{"compound": "Zn4B6O12Se", "space_group": "I-43m, no. 217", "method": "r²SCAN", "powder d_eff [pm/V]": 0.70, "d_max for E(2ω) ∥ E(ω) [pm/V]": 0.95, "RI": 1.829, "Miller coefficient [pm/V]": 0.054}
{"compound": "Sr3Ga3Ge2TaO14", "space_group": "P321, no. 150", "method": "r²SCAN", "powder d_eff [pm/V]": 0.73, "d_max for E(2ω) ∥ E(ω) [pm/V]": 1.05, "Miller coefficient [pm/V]": 0.054}
{"compound": "KHg2(SO3)Cl3", "space_group": "Cmc2_1, no. 36", "method": "r²SCAN", "powder d_eff [pm/V]": 1.72, "d_max for E(2ω) ∥ E(ω) [pm/V]": 3.51, "Miller coefficient [pm/V]": 0.145}
{"compound": "AgBi5S8", "space_group": "F-43m, no. 216", "method": "r²SCAN", "powder d_eff [pm/V]": 28.9, "d_max for E(2ω) ∥ E(ω) [pm/V]": 39.5, "RI": 3.079, "Miller coefficient [pm/V]": 0.047}
{"compound": "AgZn3InS5", "space_group": "P1, no. 1", "method": "r²SCAN", "powder d_eff [pm/V]": 6.77, "d_max for E(2ω) ∥ E(ω) [pm/V]": 14.1, "Miller coefficient [pm/V]": 0.062}
{"compound": "Zr2Pt2AlBi", "space_group": "I-42d, no. 122", "method": "r²SCAN", "powder d_eff [pm/V]": 75.6, "d_max for E(2ω) ∥ E(ω) [pm/V]": 103, "Miller coefficient [pm/V]": 0.017}
{"compound": "Bi6TiV2O16", "space_group": "C2, no. 5", "method": "r²SCAN", "powder d_eff [pm/V]": 2.45, "d_max for E(2ω) ∥ E(ω) [pm/V]": 4.00, "Miller coefficient [pm/V]": 0.028}
{"compound": "LiGeBO4", "space_group": "I-4, no. 82", "method": "r²SCAN", "powder d_eff [pm/V]": 1.57, "d_max for E(2ω) ∥ E(ω) [pm/V]": 2.14, "Miller coefficient [pm/V]": 0.239}